Crystal & Space group & System & Functional & Remark & net spin magnetic moment per cell [Bohr magnetons] & Highest spin magnetic moment among all atomic sites [Bohr magnetons] \\
\hline
MgZn4SSe4 & Cm & As substituting for Se (site 3 of 4), 1 in 12 & PW91 & doubtful: the moment doesn't fit the electron count, so bands are partly filled on this k-mesh & 0.571 & 0.132 \\
GaIn6P7 & R3m & neutral P vacancy (site 1 of 7), 42-atom cell & PBEsol & doubtful & 0.103 & 0.008 \\
Ga$_2$SeS & P$\bar{6}$m2 & substitutional Zn impurity at the Ga site (next to 1 Ga and 3 Se), 1 of 16 replaced & optB86b-vdW+U & doubtful: the moment doesn't fit the electron count, so bands are partly filled on this k-mesh & 0.546 & 0.058 \\
Na$_5$ReO$_6$ & C2/m & neutral vacant Na site (site 3 of 3), 36-atom simulation cell & AM05 & - & 1 & 0.188 \\